Calculated properties

r²SCAN gives tetragonal Ni12GeSb3 [P4/mmm] a free-carrier plasma energy without interband screening of 3.25 eV, a minimum unscreened plasma energy over polarizations of 2.88 eV, a lowest plasmon energy of 17.26 eV, a −Re(ε)/Im(ε) at a wavelength of 633 nm of 0.53, a solar-weighted absorptance of an optically thick sample of 39 % and a visible transmittance T_vis at a film thickness of 10 nm of 26 %.
r²SCAN gives rhombohedral SrCoGe2 [R-3m] a free-carrier plasma energy without interband screening of 4.20 eV, a minimum unscreened plasma energy over polarizations of 2.91 eV, a lowest plasmon energy of 14.50 eV, a −Re(ε)/Im(ε) at a wavelength of 633 nm of 0.20, a solar-weighted absorptance of an optically thick sample of 51 % and a visible transmittance T_vis at a film thickness of 10 nm of 47 %.